Simulation summary

Ge in Fd-3m, Sb on Ge's site at the extrinsic stacking fault on (111), charge 0, with its carrier, as in a heavily doped crystal by HSE06 on r2SCAN geometries (VASP) (remark: not checked against measurements; the cell has little or no gap) => segregation energy at the site closest to the fault plane (negative = bound) -0.018 eV, E_seg at the most stable site near the fault, negative for binding -0.048 eV
elemental ruthenium in Fm-3m, interstitial O at the intrinsic stacking fault on (111) by PBEsol on rescaled r2SCAN geometries (VASP) (remark: not checked against measurements) => segregation energy at the lowest-energy site in the fault (negative = bound) 0.492 eV, E_seg at the most stable site near the fault, negative for binding 0.232 eV
aluminum monophosphide in F-43m, interstitial He at the intrinsic stacking fault on (111), net charge 0 e by HSE06 on r2SCAN geometries (VASP) (remark: not checked against measurements) => segregation energy at the lowest-energy site in the fault (negative = bound) -0.185 eV
molybdenum in Im-3m, S on Mo's site at the coherent twin boundary on (112) by r²SCAN (remark: not checked against measurements) => segregation energy at the site closest to the fault plane (negative = bound) -0.262 eV, E_seg at the most stable site near the fault, negative for binding -0.669 eV
gallium mononitride in P6₃mc, Sn on N's site at the inversion domain boundary of the type IDB* on (10-10), net charge -1 e by PBEsol on r2SCAN geometries (remark: not checked against measurements) => segregation energy at the site closest to the fault plane (negative = bound) 0.128 eV, E_seg at the most stable site near the fault, negative for binding -0.016 eV
zirconium in P6₃/mmc, Te on Zr's site at the I2 stacking fault on (0001) by RPBE on r2SCAN geometries (remark: not checked against measurements) => segregation energy at the site closest to the fault plane (negative = bound) -0.454 eV
ZnO in P63mc, Mn on Zn's site at the prismatic stacking fault on (11-20), with a shift of 1/2[1-101], charge 0 by PBEsol on r2SCAN geometries (remark: not checked against measurements) => segregation energy at the site closest to the fault plane (negative = bound) -0.078 eV
GaSb in F-43m, Sn on Ga's site at the intrinsic stacking fault on (111), charge +1 by PBEsol on r2SCAN geometries (remark: not checked against measurements) => dopant segregation energy at the site closest to the fault plane, taken from the side of the polar fault with the lower dopant energy, negative values meaning segregation is favored -0.030 eV
elemental tantalum in Im-3m, Ga on Ta's site at the top of the slip by 1/2[1-11] on (110) by RPBE on r2SCAN geometries (remark: not checked against measurements) => segregation energy at the site closest to the fault plane (negative = bound) -0.162 eV
Ru in place of one Sc atom in the top plane of the Sc-terminated ScSi(010) surface, axes c < a < b by BEEF-vdW on rescaled rev-vdW-DF2 geometries (remark: the same calculation in rev-vdW-DF2 missed its lab check on pure metals; reference state: run without spin, though it may be magnetic) => energy change on moving the impurity to this site from an equivalent site 4.8 Å below the surface -0.39 eV
ZnTe in F-43m, Cl on Te's site at the coherent twin boundary on (111), a rotation twin, charge +1 by HSE06 on r2SCAN geometries (remark: not checked against measurements) => dopant segregation energy at the site closest to the fault plane, taken from the side of the polar fault with the lower dopant energy, negative values meaning segregation is favored -0.011 eV
wolfram in Im-3m, Hf on W's site at the top of the slip by 1/2[1-11] on (110) by RPBE on r2SCAN geometries (remark: not checked against measurements) => segregation energy at the site closest to the fault plane (negative = bound) -0.200 eV
RuAl in Pm-3m, Ni on Al's site at the antiphase boundary on (110), with a shift of 1/2[1-11], after sliding sideways from the ideal structure by r²SCAN (remark: not checked against measurements) => segregation energy at the site closest to the fault plane (negative = bound) -0.207 eV
Si in P63/mmc, In on Si's site at the I3 (T2) stacking fault on (0001), charge -1 by HSE06 on r2SCAN geometries (VASP) (remark: not checked against measurements) => segregation energy at the site closest to the fault plane (negative = bound) 0.025 eV
aluminium in Fm-3m, Sn on Al's site at the coherent twin boundary on (111) by r2SCAN (VASP) (remark: not checked against measurements) => segregation energy at the site closest to the fault plane (negative = bound) -0.082 eV
BN in F-43m, interstitial Na at the intrinsic stacking fault on (111), charge +1 by HSE06 on r2SCAN geometries (remark: not checked against measurements) => minimum segregation energy over sites in the planar fault, for the side of the polar fault on which the defect has the lower energy, negative if bound to the fault -1.979 eV